First-principles data

Sc2GaN3 (Cmc21) was studied in PET-OMAD-S (machine-learned potential) (remark: doubtful: the cell and its end members may not have kept one structure), where its mixing energy relative to GaN and ScN in the P63mc structure equals 109.3 meV atom⁻¹.